Simulation summary

Compound & Space group & System & Theory & Lattice parameter a [angstrom] & Crystal density [g cm⁻³] & Mean nearest-neighbor separation [angstrom] & Minimum first-shell distance around Zn [angstrom] & Longest Zn bond length in the first coordination shell [angstrom] & Average lateral strain [%] \\
\hline
tetragonal MgZnCl4 (magnesium zinc chloride) & P-4m2, #115 & +2% [110] uniaxial strain & r2SCAN+D3(BJ) & 3.773 & 2.609 & 2.309 & 2.286 & 2.286 & -0.939 \\